DFT results

With DFT-PBEsol, we obtain for ordered Y$_3$Sc$_{0.5}$Al$_{0.5}$N$_4$ (#12) a mass per unit volume of 5.642 g/cm3, an avg. NN distance r$_{NN}$ of 2.337 Å, a unit cell dimension a of 21.84 Å, a lattice parameter b of 3.340 Å, a unit cell dimension c of 5.816 Å and a conventional unit-cell parameter β of 95.44 deg.
With DFT-PBEsol, we obtain for cubic SRO (#221) a mass per unit volume of 6.590 g/cm3, an avg. NN distance r$_{NN}$ of 2.115 Å, a unit cell dimension a of 3.907 Å and a shortest Ru–X distance (X any atom) of 1.954 Å. Experimentally, SrRuO3 (orthorhombic, Pnma) has a density of 6.484 g/cm³.
Calculations on Be$_3$ZnS$_2$Se$_2$ (#156) with DFT-PBEsol yield a mass per unit volume of 3.882 g/cm3, an avg. NN distance r$_{NN}$ of 2.158 Å, a unit cell dimension a of 3.610 Å, a unit cell dimension c of 11.92 Å and an average nearest-neighbor distance at the 4-coordinate Be site of 2.191 Å.
Calculations on SnPbSSe (#6) with rev-vdW-DF2 yield a mass per unit volume of 6.728 g/cm3, an avg. NN distance r$_{NN}$ of 2.749 Å, a unit cell dimension a of 4.367 Å, a lattice parameter b of 4.212 Å, a unit cell dimension c of 11.72 Å and a conventional unit-cell parameter β of 90.25 deg.
Calculations on ZrCuHg$_2$ (#216) ((001) biaxial strain, ε = +3%) with DFT (r2SCAN) yield a mass per unit volume of 12.15 g/cm3, an avg. NN distance r$_{NN}$ of 2.915 Å, a shortest Zr nearest-neighbour distance of 2.915 Å, a maximum distance from Zr to its first-shell neighbors of 2.915 Å and an out-of-plane strain normal to (001) of -4.461 %.
With DFT-PBE, we obtain for TaAs (P63/mmc) a mass per unit volume of 12.11 g/cm3, an avg. NN distance r$_{NN}$ of 2.636 Å, a unit cell dimension a of 3.383 Å, a unit cell dimension c of 7.080 Å and a shortest Ta–X distance (X any atom) of 2.636 Å.
With DFT-PBEsol, we obtain for ordered Mg$_{0.5}$Zn$_{0.5}$Se (#74) a mass per unit volume of 5.328 g/cm3, an avg. NN distance r$_{NN}$ of 2.655 Å, a unit cell dimension a of 7.582 Å, a lattice parameter b of 10.73 Å and a unit cell dimension c of 7.588 Å.
Calculations on tungsten disilicide (#225) with DFT-PBE yield a mass per unit volume of 7.808 g/cm3, an avg. NN distance r$_{NN}$ of 2.550 Å, a unit cell dimension a of 5.889 Å and a shortest W–X distance (X any atom) of 2.550 Å. When WSi2 (I4/mmm) is measured, the density is 9.8 g/cm³.
With DFT-PBE, we obtain for PtTe (#194) a mass per unit volume of 11.93 g/cm3, an avg. NN distance r$_{NN}$ of 2.831 Å, a unit cell dimension a of 4.295 Å, a unit cell dimension c of 5.622 Å and an average nearest-neighbor distance at the 6-coordinate Pt site of 2.837 Å. In experiments on it, a = 4.14, c = 5.46 Å (NiAs type (B8)).
Calculations on ordered PbS$_{0.25}$Se$_{0.75}$ (#74) with DFT-PBEsol yield a mass per unit volume of 8.244 g/cm3, an avg. NN distance r$_{NN}$ of 2.990 Å, a unit cell dimension a of 6.047 Å, a lattice parameter b of 6.047 Å and a unit cell dimension c of 24.19 Å.
With DFT (r2SCAN), we obtain for BiTiO$_3$ (#160) a mass per unit volume of 7.971 g/cm3, an avg. NN distance r$_{NN}$ of 2.036 Å, a unit cell dimension a of 5.618 Å, a unit cell dimension c of 6.971 Å and an average nearest-neighbor distance at the 6-coordinate Ti site of 2.001 Å.
Calculations on titanium orthosilicate (#113) with DFT-PBE yield a mass per unit volume of 4.155 g/cm3, an avg. NN distance r$_{NN}$ of 1.816 Å, a unit cell dimension a of 4.416 Å, a unit cell dimension c of 5.735 Å and an average nearest-neighbor distance at the 6-coordinate Ti site of 1.961 Å.